Relaxed structures from a DFT study of B on Ga's site at the threading screw (c-type) dislocation in GaN (P63mc)

They can include metastable forms and reference structures, such as a clean host or a free molecule. Learned potentials proposed many of the starting structures, and made any amorphous part.

The defect in the dipole's cell (BGa335N336, charge -1, net moment 1 μB), relaxed in r2SCAN:
672
Lattice="17.5781 -19.2567 2.5678 20.6375 19.2567 -2.5087 0 0 10.3674" pbc="T T T"
N 16.966 10.536 -1.358
N 15.386 13.309 -1.424
N 23.317 10.563 -1.293
N 24.904 13.329 -1.279
N 20.147 10.543 -1.248
N 18.566 13.298 -1.201
N 21.734 13.318 -1.158
N 23.306 16.089 -0.983
Ga 13.747 8.71 -0.947
Ga 26.513 8.741 -0.855
N 20.137 16.075 -0.947
Ga 15.343 11.463 -0.83
Ga 15.337 5.954 -0.676
Ga 24.903 5.998 -0.652
Ga 16.935 8.706 -0.701
Ga 23.322 8.729 -0.654
Ga 24.926 11.478 -0.716
Ga 20.133 8.709 -0.602
Ga 18.541 11.447 -0.631
Ga 21.733 11.465 -0.594
Ga 16.948 14.186 -0.591
Ga 18.532 5.963 -0.52
Ga 21.724 5.972 -0.512
Ga 20.137 14.204 -0.462
Ga 23.329 14.219 -0.501
Ga 23.312 3.236 -0.354
Ga 16.943 3.213 -0.341
Ga 20.133 3.221 -0.293
N 4.247 3.239 -0.247
Ga 18.535 16.949 -0.246
Ga 21.717 16.961 -0.219
Ga 12.191 0.464 0.014
Ga 15.375 0.467 -0.02
Ga 18.556 0.467 -0.014
Ga 21.726 0.476 -0.018
N 7.491 3.232 0.052
N 9.259 0.391 0.232
Ga 2.634 2.285 0.243
N 32.881 3.265 0.177
Ga 5.827 2.288 0.354
Ga 13.821 -2.285 0.479
Ga 26.598 -2.261 0.452
Ga 34.485 2.254 0.465
N 9.048 5.953 0.482
N 31.245 5.959 0.577
Ga 24.992 -5.013 0.703
N 10.619 8.706 0.658
N 8.949 -3.148 0.787
Ga 31.304 2.334 0.825
N 10.732 3.218 0.795
N 29.596 3.233 0.807
N 29.661 8.727 0.786
N 7.435 -5.926 0.939
Ga 12.245 -5.025 0.919
Ga 10.634 -2.243 0.943
Ga 9.046 2.389 0.865
Ga 7.392 5.037 0.86
Ga 28.176 -4.976 1.038
Ga 32.899 5.034 0.98
N 12.217 5.948 0.95
N 28.067 5.971 1.001
N 13.791 8.7 1.01
N 31.383 -3.143 1.095
Ga 8.986 7.787 1.12
N 26.486 8.731 1.101
N 15.394 11.442 1.125
Ga 10.654 -7.771 1.171
N 24.905 11.493 1.239
N 5.822 -3.166 1.327
N 15.365 5.922 1.281
N 24.897 5.956 1.303
N 16.961 8.685 1.254
N 23.313 8.717 1.299
N 18.566 11.439 1.32
Ga 29.744 -7.766 1.39
Ga 9.068 -4.985 1.379
N 13.792 3.139 1.425
N 26.488 3.177 1.374
Ga 10.579 5.03 1.373
Ga 29.708 5.04 1.441
N 18.544 5.931 1.435
N 21.724 5.941 1.442
N 20.14 8.693 1.35
N 21.733 11.472 1.359
N 17.005 14.176 1.356
Ga 7.481 -7.77 1.525
N 34.556 -3.195 1.508
Ga 29.702 -2.224 1.479
Ga 12.16 7.794 1.507
N 20.155 14.225 1.491
N 23.322 14.248 1.453
Ga 31.332 -5.013 1.634
N 16.961 3.166 1.616
N 23.321 3.181 1.604
Ga 28.112 7.807 1.599
Ga 13.753 10.543 1.608
N 7.162 -0.372 1.669
N 28.176 0.379 1.678
N 20.14 3.178 1.663
Ga 26.526 10.564 1.742
N 18.576 16.985 1.702
N 21.734 16.999 1.732
Ga 5.883 -5.032 1.799
N 4.166 -0.392 1.814
Ga 15.34 7.786 1.818
Ga 15.364 13.261 1.814
Ga 7.402 -2.252 1.898
N 1.024 -0.413 1.863
N 32.853 -0.397 1.855
N 36.066 -0.42 1.919
N 15.402 0.394 1.936
N 18.572 0.417 1.941
N 21.75 0.423 1.937
N 24.939 0.414 1.888
Ga 28.131 2.31 1.909
Ga 13.744 5.031 1.851
Ga 26.521 5.054 1.858
Ga 24.928 7.807 1.872
Ga 16.947 10.526 1.873
Ga 23.338 10.553 1.937
Ga 24.938 13.314 1.95
N 12.245 0.291 1.97
Ga 12.223 2.221 2.045
Ga 18.539 7.788 1.986
Ga 21.738 7.795 2.003
Ga 20.148 10.53 1.982
Ga 18.566 13.255 2.027
Ga 32.919 -2.324 2.104
N 29.426 -0.312 2.066
Ga 16.941 5.042 2.083
Ga 23.331 5.051 2.088
Ga 21.747 13.293 2.071
Ga 4.258 -2.28 2.197
N 20.194 -2.332 2.229
N 2.616 2.348 2.199
Ga 20.137 5.047 2.153
Ga 23.337 16.053 2.243
N 18.611 -16.029 2.27
N 17.007 -2.34 2.264
N 23.395 -2.333 2.274
Ga 8.804 0.35 2.308
Ga 15.372 2.288 2.304
Ga 24.932 2.302 2.271
N 5.803 2.381 2.304
Ga 20.15 16.032 2.277
N 15.406 -16.038 2.352
N 13.832 -2.363 2.43
N 26.633 -2.386 2.42
Ga 18.553 2.297 2.38
Ga 21.741 2.303 2.375
N 34.437 2.323 2.423
N 16.998 -13.299 2.534
N 20.207 -13.29 2.517
N 18.607 -5.078 2.468
N 21.804 -5.073 2.49
N 18.603 -10.557 2.613
N 17.008 -7.819 2.634
N 20.206 -7.815 2.599
N 15.415 -5.085 2.584
Ga 26.531 -0.474 2.629
Ga 2.599 0.459 2.599
Ga 5.717 0.476 2.589
N 13.801 -13.283 2.724
N 23.42 -13.292 2.68
N 15.405 -10.555 2.715
N 21.809 -10.552 2.669
N 23.408 -7.811 2.712
N 25.006 -5.069 2.658
Ga 13.838 -0.46 2.745
Ga 16.994 -0.456 2.684
Ga 20.168 -0.452 2.673
Ga 23.35 -0.445 2.675
Ga 31.303 0.42 2.749
Ga 34.47 0.419 2.692
Ga 37.648 0.441 2.682
Ga 17.021 -16.984 2.83
N 13.813 -7.821 2.816
N 8.962 2.275 2.822
N 31.229 2.31 2.8
N 7.421 5.063 2.814
N 25.011 -10.557 2.883
N 12.233 -5.094 2.872
N 10.68 -2.421 2.903
N 32.837 5.017 2.938
N 12.204 -10.542 2.962
N 26.596 -7.82 2.966
N 28.204 -5.133 2.981
Ga 18.608 -3.207 2.957
Ga 21.794 -3.197 2.968
Ga 4.198 3.211 2.98
Ga 18.606 -14.228 3.08
Ga 21.791 -14.221 3.147
N 10.614 -7.775 3.128
Ga 15.439 -3.214 3.061
Ga 24.994 -3.177 3.101
Ga 10.713 -0.534 3.105
N 9.034 7.772 3.079
Ga 15.419 -14.24 3.177
Ga 20.2 -11.47 3.24
Ga 17.026 -5.966 3.199
Ga 20.207 -5.957 3.157
Ga 17.015 -11.481 3.26
Ga 18.612 -8.719 3.254
Ga 21.797 -8.709 3.298
N 29.792 -7.798 3.349
Ga 23.393 -5.946 3.257
N 9.016 -4.993 3.34
Ga 7.375 3.185 3.265
N 10.624 4.976 3.335
Ga 13.835 -11.472 3.44
Ga 23.383 -11.467 3.384
Ga 15.432 -8.725 3.361
Ga 13.854 -5.979 3.395
Ga 12.302 -3.242 3.368
N 29.887 -2.559 3.405
Ga 32.841 3.125 3.389
N 29.641 4.986 3.397
Ga 24.975 -8.713 3.493
N 7.439 -7.758 3.482
Ga 26.564 -5.967 3.52
N 12.204 7.757 3.465
Ga 12.242 -8.71 3.604
N 31.427 -5.076 3.589
Ga 28.113 -3.318 3.567
N 28.073 7.782 3.554
N 13.79 10.535 3.565
Ga 10.654 -11.471 3.746
Ga 10.659 -5.938 3.746
Ga 8.979 5.935 3.707
N 26.496 10.556 3.697
Ga 28.152 -8.704 3.816
N 5.854 -4.983 3.757
N 13.79 4.988 3.808
N 26.465 5.033 3.809
Ga 31.286 5.923 3.804
N 15.371 7.766 3.774
N 24.9 7.796 3.824
N 16.964 10.534 3.828
N 15.377 13.313 3.77
Ga 9.067 -8.699 3.938
N 7.436 -2.171 3.857
N 27.994 2.238 3.861
N 18.549 7.777 3.939
Ga 10.576 8.716 3.885
N 20.159 10.525 3.935
N 23.325 10.553 3.89
N 24.911 13.321 3.904
Ga 29.75 -5.954 3.956
Ga 9.083 -3.166 3.991
N 33.035 -2.352 4.025
N 12.234 2.179 3.989
Ga 10.56 3.145 3.988
Ga 29.696 3.142 4.046
N 16.958 5.012 4.037
N 23.305 5.031 4.041
N 21.731 7.782 3.956
Ga 29.705 8.707 4.015
N 18.601 13.251 3.979
N 21.748 13.308 4.024
Ga 29.605 -0.858 4.138
N 20.132 5.025 4.106
N 17.154 15.939 4.084
Ga 7.484 -5.934 4.166
N 4.267 -2.233 4.152
N 24.875 2.269 4.222
Ga 12.15 5.941 4.177
Ga 28.111 5.95 4.224
Ga 13.745 8.712 4.237
N 20.188 16.062 4.23
N 23.324 16.085 4.199
N 15.372 2.246 4.258
N 18.545 2.263 4.334
N 21.715 2.272 4.328
Ga 26.525 8.718 4.329
Ga 31.374 -3.289 4.382
Ga 15.336 11.465 4.352
N 26.34 -0.553 4.55
N 5.848 0.538 4.522
Ga 15.336 5.954 4.508
Ga 24.919 5.977 4.53
Ga 16.934 8.703 4.483
Ga 23.331 8.718 4.528
Ga 24.933 11.468 4.467
Ga 5.905 -3.178 4.551
N 16.959 -0.495 4.638
N 20.132 -0.489 4.626
N 23.276 -0.49 4.623
N 2.645 0.499 4.551
N 34.489 0.469 4.633
N 37.669 0.481 4.635
Ga 13.735 3.204 4.647
Ga 26.501 3.243 4.612
Ga 20.14 8.698 4.583
Ga 18.555 11.418 4.556
Ga 21.741 11.456 4.589
Ga 16.989 14.114 4.592
Ga 34.567 -3.286 4.7
N 13.765 -0.512 4.702
N 31.208 0.094 4.676
Ga 18.533 5.961 4.664
Ga 21.73 5.966 4.672
Ga 20.153 14.193 4.718
Ga 23.338 14.214 4.681
N 17 -16.925 4.789
Ga 16.942 3.213 4.842
Ga 23.319 3.228 4.832
N 18.578 -3.236 4.912
N 21.767 -3.234 4.923
Ga 7.503 -0.403 4.907
N 4.241 3.24 4.938
Ga 20.133 3.221 4.892
Ga 18.609 16.939 4.936
N 18.598 -14.184 5.034
N 15.38 -3.24 5.017
Ga 32.954 -0.631 5.023
Ga 4.258 -0.449 5.047
Ga 27.868 0.519 4.955
Ga 21.744 16.959 4.965
N 15.396 -14.204 5.134
N 21.798 -14.169 5.101
N 20.2 -5.974 5.111
N 24.944 -3.228 5.056
Ga 1.056 -0.466 5.092
N 10.458 -0.405 5.086
Ga 24.859 0.481 5.124
N 16.999 -11.459 5.215
N 20.203 -11.445 5.193
N 18.602 -8.715 5.208
N 16.996 -5.979 5.154
N 23.406 -5.974 5.212
Ga 36.076 -0.488 5.157
Ga 12.19 0.463 5.198
Ga 15.373 0.467 5.164
Ga 18.551 0.467 5.168
Ga 21.716 0.476 5.165
N 7.489 3.234 5.237
N 23.407 -11.452 5.338
N 15.398 -8.722 5.316
N 21.809 -8.711 5.253
N 12.162 -3.212 5.333
N 13.796 -11.473 5.397
N 25.011 -8.727 5.45
N 13.791 -5.974 5.352
N 28.068 -3.27 5.422
N 9.259 0.392 5.415
Ga 2.625 2.286 5.426
N 32.676 3.077 5.373
Ga 18.594 -16.06 5.499
N 26.607 -5.991 5.475
Ga 16.995 -2.289 5.493
Ga 20.175 -2.285 5.458
Ga 23.349 -2.275 5.505
Ga 5.824 2.29 5.538
Ga 15.402 -16.085 5.59
N 12.197 -8.718 5.562
Ga 34.4 2.224 5.639
Ga 20.189 -13.301 5.746
N 10.606 -11.487 5.704
N 10.592 -5.944 5.706
Ga 18.604 -5.043 5.697
Ga 21.793 -5.036 5.719
Ga 13.819 -2.286 5.663
Ga 26.539 -2.281 5.687
N 9.049 5.959 5.666
Ga 17.002 -13.319 5.764
Ga 18.602 -10.554 5.843
N 28.207 -8.72 5.775
Ga 20.201 -7.794 5.829
Ga 15.422 -5.046 5.815
N 31.218 5.94 5.757
N 10.621 8.721 5.843
Ga 23.374 -13.3 5.908
Ga 15.417 -10.565 5.946
Ga 21.791 -10.545 5.899
N 9.024 -8.711 5.894
Ga 17.014 -7.802 5.865
Ga 23.391 -7.787 5.941
N 29.807 -5.925 5.918
Ga 24.984 -5.02 5.875
Ga 13.823 -13.333 5.959
Ga 13.831 -7.802 6.047
N 8.95 -3.151 5.97
Ga 9.045 2.391 6.049
N 29.586 3.15 6.005
N 10.731 3.221 5.978
Ga 7.392 5.04 6.044
N 29.661 8.722 5.971
Ga 24.977 -10.55 6.114
N 7.438 -5.933 6.122
Ga 12.244 -5.029 6.104
Ga 10.634 -2.245 6.127
Ga 32.829 4.937 6.128
N 12.216 5.954 6.134
Ga 12.236 -10.562 6.189
Ga 26.567 -7.78 6.203
Ga 28.144 -4.953 6.243
N 28.061 5.96 6.173
N 13.789 8.713 6.193
N 31.535 -3.099 6.316
Ga 31.103 1.978 6.272
Ga 8.989 7.795 6.303
N 26.487 8.73 6.282
N 15.387 11.466 6.308
Ga 10.653 -7.779 6.355
N 16.957 8.695 6.437
N 24.905 11.493 6.422
N 5.828 -3.169 6.51
N 15.362 5.927 6.465
N 24.881 5.977 6.483
N 20.135 8.7 6.535
N 23.307 8.725 6.481
N 18.56 11.451 6.508
N 21.729 11.475 6.542
N 16.995 14.212 6.548
Ga 29.742 -7.753 6.569
Ga 9.068 -4.989 6.563
N 13.79 3.141 6.608
N 26.445 3.238 6.559
Ga 10.579 5.034 6.556
Ga 29.696 4.993 6.598
N 18.54 5.936 6.618
N 21.717 5.948 6.625
N 23.32 14.248 6.636
Ga 7.483 -7.778 6.708
Ga 12.16 7.802 6.69
N 20.152 14.227 6.673
Ga 31.317 -4.956 6.82
N 27.808 0.501 6.793
N 16.957 3.168 6.799
N 20.132 3.182 6.847
N 23.301 3.193 6.786
Ga 28.114 7.797 6.776
Ga 13.75 10.56 6.792
N 33.044 -0.667 6.924
N 7.164 -0.374 6.852
Ga 26.526 10.563 6.924
N 18.589 16.985 6.889
N 21.738 16.998 6.919
Ga 5.886 -5.036 6.982
Ga 30.964 -1.327 7.001
N 1.034 -0.414 7.047
N 4.17 -0.392 6.997
Ga 13.743 5.034 7.034
Ga 26.504 5.082 7.044
Ga 15.338 7.792 7.001
Ga 15.356 13.29 6.99
Ga 7.407 -2.254 7.081
N 36.083 -0.425 7.115
N 15.398 0.395 7.12
N 18.561 0.418 7.124
N 21.722 0.426 7.119
N 24.861 0.422 7.076
Ga 28.066 2.301 7.107
Ga 24.921 7.819 7.054
Ga 16.94 10.538 7.056
Ga 23.335 10.558 7.121
Ga 24.937 13.314 7.133
N 12.243 0.291 7.153
Ga 12.223 2.222 7.228
Ga 18.535 7.793 7.169
Ga 21.733 7.801 7.187
Ga 20.143 10.538 7.168
Ga 18.556 13.273 7.215
Ga 33.217 -2.47 7.34
Ga 16.938 5.045 7.266
Ga 20.133 5.051 7.336
Ga 23.325 5.06 7.27
Ga 21.744 13.295 7.255
Ga 4.268 -2.281 7.38
N 17.004 -2.342 7.448
N 20.19 -2.333 7.415
Ga 24.917 2.314 7.438
N 2.617 2.35 7.382
Ga 23.339 16.052 7.429
N 18.594 -16.033 7.455
N 23.389 -2.331 7.466
Ga 8.806 0.35 7.49
N 30.622 0.468 7.485
Ga 15.369 2.289 7.488
N 5.804 2.381 7.487
Ga 20.156 16.03 7.466
N 15.356 -16.058 7.55
N 13.831 -2.364 7.615
Ga 18.548 2.299 7.563
Ga 21.732 2.305 7.557
N 34.403 2.313 7.608
N 16.982 -13.309 7.72
N 20.201 -13.292 7.701
N 18.605 -5.081 7.652
N 21.805 -5.073 7.675
N 26.635 -2.321 7.671
N 18.598 -10.562 7.797
N 17.003 -7.826 7.818
N 20.206 -7.817 7.783
N 15.413 -5.088 7.768
N 25.014 -5.052 7.835
Ga 26.495 -0.415 7.822
Ga 2.605 0.46 7.782
Ga 5.72 0.476 7.772
N 13.757 -13.338 7.913
N 23.42 -13.286 7.866
N 15.389 -10.575 7.9
N 21.81 -10.55 7.853
N 23.413 -7.803 7.897
Ga 13.836 -0.46 7.929
Ga 16.989 -0.457 7.868
Ga 20.153 -0.452 7.858
Ga 23.315 -0.443 7.86
Ga 34.413 0.37 7.857
Ga 37.656 0.442 7.863
Ga 16.995 -16.989 8.012
N 13.809 -7.827 8
N 8.962 2.276 8.005
N 7.422 5.065 7.998
N 12.195 -10.555 8.144
N 25.017 -10.54 8.071
N 12.232 -5.096 8.056
Ga 18.606 -3.21 8.141
N 10.68 -2.422 8.087
N 32.854 5.114 8.08
N 26.616 -7.768 8.161
N 28.246 -4.969 8.22
Ga 15.438 -3.216 8.245
Ga 21.795 -3.199 8.154
Ga 4.199 3.213 8.163
Ga 18.598 -14.231 8.262
Ga 21.79 -14.218 8.331
N 10.613 -7.779 8.312
Ga 20.208 -5.958 8.34
Ga 25.011 -3.168 8.279
Ga 10.712 -0.535 8.289
N 31.194 2.63 8.299
N 9.035 7.775 8.261
Ga 15.399 -14.256 8.364
Ga 17.008 -11.488 8.444
Ga 20.199 -11.47 8.423
Ga 18.611 -8.722 8.438
Ga 17.024 -5.971 8.383
Ga 23.404 -5.938 8.437
Ga 7.375 3.186 8.449
Ga 15.426 -8.737 8.543
Ga 21.801 -8.706 8.482
N 29.793 -7.764 8.528
N 9.016 -4.995 8.524
N 10.625 4.977 8.518
Ga 13.814 -11.503 8.619
Ga 23.388 -11.458 8.568
Ga 13.852 -5.983 8.578
Ga 12.301 -3.244 8.552
Ga 28.333 -3.068 8.612
N 30.082 -2.176 8.57
B 31.172 1.213 8.574
Ga 32.927 3.279 8.594
N 29.604 5.121 8.554
N 12.205 7.759 8.649
Ga 24.991 -8.687 8.675
N 7.44 -7.759 8.665
Ga 26.599 -5.89 8.688
N 28.058 7.827 8.733
N 13.795 10.534 8.748
Ga 12.239 -8.719 8.787
N 31.42 -5.005 8.771
Ga 10.648 -11.488 8.932
Ga 10.658 -5.94 8.929
N 5.854 -4.983 8.941
Ga 8.979 5.937 8.89
N 26.488 10.574 8.879
Ga 28.159 -8.684 8.997
N 7.436 -2.172 9.04
N 13.79 4.989 8.992
N 26.45 5.078 9.002
Ga 31.288 5.962 8.98
N 15.373 7.766 8.957
N 24.89 7.815 9.009
Ga 9.067 -8.703 9.121
Ga 29.759 -5.917 9.132
N 27.968 2.344 9.054
N 18.548 7.779 9.122
N 21.724 7.791 9.14
Ga 10.575 8.717 9.069
Ga 9.084 -3.168 9.175
N 12.235 2.18 9.172
Ga 10.561 3.146 9.172
Ga 29.593 3.342 9.246
N 16.958 5.012 9.221
N 23.297 5.041 9.225
Ga 29.702 8.726 9.196
Ga 7.484 -5.935 9.35
N 33.063 -2.258 9.291
N 4.269 -2.234 9.336
Ga 29.829 -0.462 9.321
N 20.13 5.026 9.29
N 15.373 2.247 9.441
N 24.865 2.287 9.397
Ga 12.15 5.942 9.361
Ga 28.085 6.013 9.411
Ga 31.41 -3.215 9.53
N 18.546 2.263 9.518
N 21.714 2.273 9.512
Ga 5.906 -3.179 9.736
N 2.65 0.499 9.735
N 5.851 0.536 9.705
N 16.963 -0.494 9.823
N 20.14 -0.488 9.812
N 23.296 -0.485 9.814
N 26.41 -0.465 9.797
N 34.511 0.485 9.834
N 37.683 0.487 9.818
Ga 13.736 3.204 9.83
Ga 26.471 3.28 9.782
Ga 34.575 -3.246 9.938
N 13.767 -0.51 9.885
N 31.391 0.675 9.927
N 16.999 -16.925 9.969
Ga 27.974 0.578 10.05
N 18.588 -3.234 10.096
N 21.793 -3.229 10.11
Ga 7.505 -0.404 10.091
N 18.6 -14.182 10.217
N 15.385 -3.238 10.201
N 25.012 -3.22 10.237
Ga 4.262 -0.451 10.231
N 15.396 -14.204 10.319
N 21.8 -14.167 10.284
N 17.001 -5.974 10.337
N 20.207 -5.971 10.295
Ga 1.063 -0.466 10.275
Ga 32.909 -0.462 10.254
Ga 36.093 -0.483 10.325
N 10.459 -0.405 10.27
Ga 24.871 0.504 10.299
N 17.002 -11.457 10.398
N 20.206 -11.443 10.376
N 18.606 -8.713 10.391
N 21.815 -8.706 10.436
N 23.421 -5.964 10.395
N 23.412 -11.446 10.522
N 15.404 -8.711 10.497
N 13.794 -5.969 10.535
N 12.163 -3.21 10.516
N 13.808 -11.44 10.573
N 25.023 -8.709 10.631
N 26.636 -5.942 10.647
Ga 20.189 -2.285 10.64
Ga 18.595 -16.058 10.681
N 12.201 -8.705 10.744
N 28.324 -3.135 10.652
Ga 17.001 -2.288 10.676
Ga 23.384 -2.273 10.685
Ga 15.399 -16.096 10.759
Ga 17.006 -13.319 10.946
Ga 20.191 -13.3 10.929
N 10.61 -11.453 10.889
N 10.593 -5.938 10.889
Ga 18.61 -5.04 10.881
Ga 21.801 -5.033 10.903
Ga 18.605 -10.553 11.026
N 28.21 -8.716 10.955
Ga 17.019 -7.796 11.048
Ga 20.205 -7.792 11.012
Ga 15.425 -5.042 10.998
Ga 13.842 -13.29 11.13
Ga 23.376 -13.296 11.091
Ga 15.428 -10.549 11.127
Ga 21.793 -10.542 11.082
N 9.023 -8.696 11.077
Ga 23.395 -7.781 11.125
N 29.827 -5.946 11.087
Ga 13.835 -7.795 11.23
Ga 24.982 -10.542 11.295
Ga 12.243 -10.544 11.371
Ga 26.578 -7.763 11.38
